Q: What does HSE12s give for In6P4AsSb (space group C2)?
A: The calculated maximum gap around the Fermi energy is 0.898 eV and the calculated energy of the lowest unoccupied state relative to the highest occupied state is 0.898 eV.

Task: estimate the r2SCAN+D3(BJ) result for an atomically thin sheet of InGa3Se4 (space group P2/m) (2L).
Answer: electron effective mass m* 0.16 m0